According to r2SCAN meta-GGA, Au8Sn (space group Immm) (remark: metallic, and in good metals electrons carry most of the heat) has a bulk over shear modulus of 12.2, a longitudinal sound speed of 2.97 km/s, a transverse sound speed of 0.81 km/s, a mean sound speed of 0.92 km/s, a Debye temperature of 104 K and a minimum lattice thermal conductivity of 0.37 W/(m K).
At the r²SCAN+rVV10 level, monoclinic Cd2Mg2TeSe3 (space group C2) shows a bulk over shear modulus of 3.24, a longitudinal sound speed of 3.86 km/s, a transverse sound speed of 1.81 km/s, a mean sound speed of 2.04 km/s, a Debye temperature of 198 K and a minimum lattice thermal conductivity of 0.44 W/(m K).
At the r²SCAN+rVV10 level, triclinic Na2Mg(SO4)2·16H2O (space group P-1) shows a bulk over shear modulus of 2.96, a longitudinal sound speed of 5.00 km/s, a transverse sound speed of 2.42 km/s, a mean sound speed of 2.72 km/s, a Debye temperature of 390 K and a minimum lattice thermal conductivity of 1.3 W/(m K).
At the r²SCAN+rVV10 level, monoclinic C2H4K2N8O2 (space group P21/c) shows a bulk over shear modulus of 2.64, a longitudinal sound speed of 4.67 km/s, a transverse sound speed of 2.34 km/s, a mean sound speed of 2.63 km/s, a Debye temperature of 348 K and a minimum lattice thermal conductivity of 1.0 W/(m K).
According to r2SCAN meta-GGA, orthorhombic lithium tantalum oxide (Li3TaO4) (space group Pmn21) has a bulk over shear modulus of 2.06, a longitudinal sound speed of 4.61 km/s, a transverse sound speed of 2.50 km/s, a mean sound speed of 2.79 km/s, a Debye temperature of 372 K and a minimum lattice thermal conductivity of 1.1 W/(m K).
According to r²SCAN+rVV10, BaPdSb (space group I41md) (remark: metallic, and in good metals electrons carry most of the heat) has a bulk over shear modulus of 2.43, a longitudinal sound speed of 3.67 km/s, a transverse sound speed of 1.89 km/s, a mean sound speed of 2.12 km/s, a Debye temperature of 205 K and a minimum lattice thermal conductivity of 0.44 W/(m K).
According to r2SCAN meta-GGA, triclinic Al6YSi18O2N30 (space group P1) has a bulk over shear modulus of 1.74, a longitudinal sound speed of 10.7 km/s, a transverse sound speed of 6.12 km/s, a mean sound speed of 6.80 km/s, a Debye temperature of 918 K and a minimum lattice thermal conductivity of 2.6 W/(m K).
According to r²SCAN+rVV10, tetragonal yttrium indium selenide (Y4InSe3) (space group I4/mmm) (remark: metallic, and in good metals electrons carry most of the heat) has a bulk over shear modulus of 1.66, a longitudinal sound speed of 4.78 km/s, a transverse sound speed of 2.76 km/s, a mean sound speed of 3.07 km/s, a Debye temperature of 311 K and a minimum lattice thermal conductivity of 0.67 W/(m K).
At the r2SCAN meta-GGA level, TiRuAl (space group Cmcm) (remark: metallic, and in good metals electrons carry most of the heat) shows a bulk over shear modulus of 1.83, a longitudinal sound speed of 6.78 km/s, a transverse sound speed of 3.81 km/s, a mean sound speed of 4.24 km/s, a Debye temperature of 516 K and a minimum lattice thermal conductivity of 1.3 W/(m K).
According to r2SCAN meta-GGA, tetragonal intermetallic MoMnPt6 (space group P4/mmm) (remark: metallic, and in good metals electrons carry most of the heat) has a bulk over shear modulus of 2.41, a longitudinal sound speed of 4.64 km/s, a transverse sound speed of 2.40 km/s, a mean sound speed of 2.68 km/s, a Debye temperature of 323 K and a minimum lattice thermal conductivity of 0.86 W/(m K).
According to r2SCAN meta-GGA, rhombohedral intermetallic BaPtCuAl (space group R3m) (remark: metallic, and in good metals electrons carry most of the heat) has a bulk over shear modulus of 2.75, a longitudinal sound speed of 3.59 km/s, a transverse sound speed of 1.77 km/s, a mean sound speed of 1.99 km/s, a Debye temperature of 207 K and a minimum lattice thermal conductivity of 0.48 W/(m K).
According to r2SCAN meta-GGA, tetragonal intermetallic Pd5Ag2Sn (space group I4/mmm) (remark: metallic, and in good metals electrons carry most of the heat) has a bulk over shear modulus of 3.09, a longitudinal sound speed of 4.38 km/s, a transverse sound speed of 2.08 km/s, a mean sound speed of 2.34 km/s, a Debye temperature of 277 K and a minimum lattice thermal conductivity of 0.75 W/(m K).